Computed values

Formula & Symmetry & Case & Method & Result & lab value \\
\hline
IrAl8 & I4/mmm & -2.25% biaxial strain in the (110) plane & PET-OMAD-S (machine-learned potential) & strain energy 9.079 meV atom⁻¹; half-trace of the in-plane stress tensor (compression negative) -4.484 GPa & - \\
Pb4AtI7 & Cm & - & HSE12 & theoretical smallest valence-to-conduction band gap at the same k-point 3.042 eV; hole effective mass (harmonic mean over directions) 0.821 m_e & - \\
PbGe2Si5 & Pmm2 & - & GFN1-xTB (tight binding) & mean atomic volume 24.8 Å³ per atom & - \\
Ba3Al2O6 & I4/mmm & - & r2SCANh & onset energy of strong light absorption (abs. coeff. 10/μm) 5.190 eV; reflectance at 589 nm 10.14 %; refractive index n (λ = 589 nm) 1.935; 589 nm extinction coefficient 0.000; refractive index n (λ = 193 nm) 2.199; 193 nm extinction coefficient 0.293 & Ba3Al2O6 (Pa-3): refractive index = 1.735 (at 589 nm) \\